Simulation summary

compound; symmetry; system; theory; remark; result
*Rh(CH2CHCH2)3 + *O → *Rh(CH2CHCH2)2 + *CH2CH(CH2)O on Rh(211); -; -; rev-vdW-DF2; "this method missed its lab check; a much lower path may exist; only an estimate, as no saddle converged"; reaction barrier referenced to the separately adsorbed reactants 1.16 eV
rutile-structured TiO2 with 1 indium substituted for titanium and 1 interstitially incorporated lithium per 8 formula units; -; lowest arrangement found, stress-free, space group P1, the ideal rutile cell's axes a ≤ b; DFT-LDA; "not checked against measurements; functionals disagree on how polar it is; the cell is polar, so this may be a frozen ferroelectric's response; undoped rutile TiO2 comes out much too soft; includes local shifts around the defects"; ionic polarization P_ion (nominal charges) 3.5 μC cm⁻²
amorphous Ga2O3; -; "H atom (neighbours Ga at 1.52 Å (which has 4 O); nearest O at 2.35 and 2.52 Å) at an O vacancy holding one H (charge 0; as H on metal; the missing O was bonded to 3 Ga; nearest metals Ga at 1.8 Å, Ga at 1.8 Å, Ga at 2.5 Å, Ga at 3.1 Å and Ga at 3.4 Å)"; LAK on r²SCAN geometries; "a learned potential made the glass; this form is never the stable one in HSE06"; s-like net spin within the atom's PAW radius 0.008 electrons
wurtzite ZnS with 16.7% Ca on the cation sublattice; -; stress-free, one quasi-random Zn40Ca8S48 cell, single domain; r²SCAN; "not checked against measurements; uncertain, as one strain is very soft; functionals disagree widely"; piezoelectric strain coefficient d33 14.6 pm/V
Si(100)-(2×1), with one F on each dimer atom; -; "etch step (*Ge)SiF3 + F(g) → *Ge• + SiF4(g) (F• breaking the last Si-Ge back bond, from the Si side; once the site has reacted with 2 F2; Ge in place of two of the site's Si neighbours), 1.18 nm² cell"; RPBE//r²SCAN+rVV10; "not checked against measurements; other bonds change too"; "ΔEr from isolated reactants to desorbed products -5.20 eV; energy change from the separated reactants to the products as adsorbed, desorption not included -4.92 eV; desorption energy of the gaseous reaction product -0.28 eV"
amorphous SiO2 with 4.1 OH per nm²; -; "N atom (in a molecule with no bond to the surface; bonded to 2 C and Si; accepting an H bond from O; one of 2 alike) of intact adsorbed SiH(NMe2)3, coverage 0.69 per nm²"; HSE06 ΔSCF on r²SCAN+rVV10 geometries; "its lab check passed, but had no case like this; one small patch, and a learned potential made the glass; the surface is metastable, as it has a lower form"; N 1s XPS peak position on a binding-energy scale zeroed at the adsorbate-free surface's vacuum level and calibrated with one measured line 404.38 eV
reaction Al(CH3CH(CH2)CH3)(iPr-amd)* → Al(iPr-amd)* + CH3CH(CH2)CH3* on Al/Ni-terminated NiAl(110); -; iPr-amd: N,N'-diisopropylacetamidinate; rev-vdW-DF2; this method puts whole depositions too far uphill; reaction energy with each species adsorbed separately 0.42 eV
one Ga atom on free-standing pristine monolayer 1T-PtSe2; -; where it lands, in a periodic sheet of 48 atoms; HSE06+rVV10 on r²SCAN+rVV10 geometries; the spin state depends on the k-mesh; "highest occupied eigenvalue aligned to the electrostatic vacuum potential on the atom's side -4.58 eV; lowest unoccupied eigenvalue aligned to the electrostatic vacuum potential on the atom's side -4.14 eV"
the reaction H2* + F* → HF* + H* on Si/Ti-terminated C54-TiSi2(131) (axes a < b < c); -; -; r²SCAN+rVV10//rev-vdW-DF2; the same calculation in rev-vdW-DF2 missed its lab check; reaction barrier referenced to the separately adsorbed reactants 1.52 eV
gas-phase abstraction Ir(acac)(CO)2 + Cl → Ir(CH3C(O)CHC(CH2)O)(CO)2 + HCl; -; acac: acetylacetonate; PW6B95-D3(BJ)//ωB97X-D3(BJ); the same calculation in ωB97M-V missed its lab check on transition metals' reaction enthalpies; enthalpy of reaction at 298 K -42.2 kJ/mol
bare Cu(111); -; "HfCl4 adsorbed on a full inhibitor layer of (dimethylamino)dimethyl(octyl)silane (bound by SiMe2(nOct)(NMe2) → SiC12H28N* + ½ H2; 1.3 per nm²), less one molecule per cell,, 1.48 nm² cell"; transition-state theory on r²SCAN+rVV10; "not checked against measurements; with estimated vibrations"; "Arrhenius activation energy Ea,des for desorption of the intact molecule, T = 250 °C 1.55 eV; log₁₀ of the Arrhenius prefactor for desorption of the intact molecule, in s⁻¹, at 250 °C 16.8; log10[k_des,mol (s⁻¹)] at 150 °C -1.7; log10[k_des,mol (s⁻¹)] at 250 °C 1.9; log10[k_des,mol (s⁻¹)] at 350 °C 4.3"
the product complex of the gas-phase protolysis Ti(N(CH3)2)4 + HCOOH → Ti(N(CH3)2)3(HCOO) + HN(CH3)2; -; singlet; PW6B95-D3(BJ)//ωB97X-D3(BJ); not checked against measurements; ΔH_298 with respect to the isolated reactants -134.4 kJ/mol
rutile germanium(IV) oxide; -; nitrogen on the oxygen site adjacent to nitrogen on the oxygen site, charge +2, atom: N with 1 N at 1.24 Å and 1 Ge at 1.82 Å, part of the defect; HSE06 ΔSCF on r²SCAN geometries; such values missed their lab check; N 1s binding energy minus that of nitrogen substituting for oxygen in charge state -1 5.22 eV
the reaction NiO(acac)* → Ni(acac)* + O* on Ni(111); -; acac: acetylacetonate; RPBE//rev-vdW-DF2; this method puts whole depositions too far uphill; reaction energy with each species adsorbed separately -0.76 eV
aqueous Si(OH)3-OPO(OH)2 + H3O⁺ reaction (acid hydrolysis of the Si–O bond, cluster model of phosphosilicate glass); -; 3 further explicit waters, etchant at 1 mol/L, associative path; PBE0-D3(BJ)/SMD//B3LYP-D4; "this method missed its lab check; probably too high, as the hydronium must stay beside the bond"; "Gibbs free energy of association of the separated reactants into the reactant complex at 25 °C -1.6 kJ/mol; relative Gibbs energy of intermediate 1 (adduct, 25 °C, separated reactants = 0) 36.4 kJ/mol; ΔG of the second intermediate vs. separated reactants (adduct, 25 °C) 48.9 kJ/mol; ΔG(separated reactants → product complex) at 25 °C 3.4 kJ/mol"
SrCa2In2Ge; Cmcm; r2SCAN structure, axes a < b < c; r²SCAN+SOC; -; Fermi velocity averaged over the Fermi surface 5.16 ×10⁵ m/s
fully strained (unrelaxed in-plane) epitaxial Ni layer on Pt(100); -; -; rev-vdW-DF2; "the same calculation in r2SCAN+rVV10 missed its lab check on wetting; the program warned about an electronic state"; monolayer binding energy per adatom, relative to atoms in vacuum, for the first ML (> 0 if bound) 4.82 eV
the fifth intermediate in the aqueous cleavage of the Ge-O bond of Ge(OH)F2-OGe(OH)3 (a cluster model of GeO2) by OH⁻; -; "3 further explicit waters, etchant at 1 mol/L, associative path; at this point: adduct"; B3LYP-D4/C-PCM; -; Ge–O_LG distance (LG: leaving group) 2.193 Å
interface model of monoclinic HfO2(001) on a-SiO2; -; "O atom (bonded to 3 Hf at 2.07 to 2.10 Å; 2.8 Å from the defect's centre; 3.2 Å into the monoclinic HfO2 from the interface) at an O vacancy with added 2 H (charge 0; 1.2 Å into the monoclinic HfO2 from the interface) in a stack"; HSE06 ΔSCF; "atoms' shifts narrowly missed their lab check; one small model of the interface"; O 1s core-level shift relative to the same atom in the defect-free structure -0.07 eV
surface reaction CCHCHCHCH(C)O_ads → CHCHCHC_ads + CCHO_ads over Ru(10-11); -; -; harmonic transition-state theory on optB88-vdW//rev-vdW-DF2; the same calculation in rev-vdW-DF2 missed its lab check on barriers; "log10 kf(200 °C) in s⁻¹ 9.2; log10 kf(300 °C) in s⁻¹ 9.9; log10 kf(400 °C) in s⁻¹ 10.5; log10 of the reverse rate constant in s⁻¹ at 300 °C, per site at unit coverages 1.1"
m-ZrO2(-111) surface hydroxylated with 4.5 bridge-bonded OH per nm²; -; reaction O-H* + ZrCp(NMe2)3 → O-Zr(C5H5)(NMe2)2* + HNMe2 (first ligand exchange), 1.33 nm² cell; r²SCAN+rVV10; "the saddle covers only part of the step; the saddle may be that of another motion"; "R(H-N) in the transition-state geometry, new bond 1.02 Å; R(Zr-O) in the transition-state geometry, new bond 3.41 Å; transition-state interatomic distance of the O–H bond broken in the reaction 3.32 Å; transition-state interatomic distance of the Zr–N bond broken in the reaction 3.33 Å; lower bound on the imaginary frequency of the transition state 48 cm-1"
amorphous Al2O3 surface bearing 7.2 OH groups per nm²; -; "reaction [C8H17S]* + MoCl5 → Cl* + [C8H17S]MoCl4 at a full inhibitor layer of 1-octanethiol (bound by OctSH + OH* → C8H17S* + H2O; 4.5 per nm²), less one molecule per cell,, 1.11 nm² cell, gas at 10 Pa"; transition-state theory on HSE06-D3(BJ)//r²SCAN+rVV10; "not checked against measurements; in the adsorbed product the ligand only bridges to the surface; one patch of a glass that a learned potential made; the slab has a lower form; with estimated vibrations"; "Ea,des of the gaseous product at 400 °C (Arrhenius) 1.41 eV; common logarithm of k_des in s⁻¹ for the volatile product at 400 °C 11.2"
zincblende SiGe; -; iridium on the silicon site, an ordered alloy, in its lowest form at each charge; r²SCAN; "the same atoms are lower as another defect; the spin is unsure; not checked against measurements"; "relaxation volume of the defect with charge -1, electron chemical potential at the VBM -0.5 Å^3; relaxation volume of the defect with charge -1, electron chemical potential at the CBM 2.3 Å^3; lower bound over defect orientations of the formation energy change per unit tensile biaxial strain in the (001) plane, charge -1, Fermi level at VBM -74 meV/%; upper bound over defect orientations of the formation energy change per unit tensile biaxial strain in the (001) plane, charge -1, Fermi level at VBM 42 meV/%; dE_f/dε for uniaxial stress ∥ [110] (ε > 0 in tension, q = -1, EF = E_VBM, min. over orientations) -116 meV/%; upper limit over orientations of the formation energy vs. tensile strain slope, uniaxial stress along [110], charge -1, Fermi energy at the valence band edge 45 meV/%"
amorphous In-Ga-Zn oxide (In:Ga:Zn = 2:2:1); -; "In atom (bonded to 6 O; 2.59 Å from the defect) at interstitial H (charge -1; as a hydroxyl; nearest metals In at 2.6 Å, In at 2.6 Å, In at 2.7 Å, Ga at 2.8 Å and In at 2.8 Å)"; LAK on r²SCAN geometries; "such values missed their lab check, which had only other elements; a learned potential made the glass; it may ionize in a larger cell; metals trap two of the electrons, and in HSE06 such forms are almost never as stable as charge +1"; quadrupole coupling constant C_Q of ¹¹⁵In -102 MHz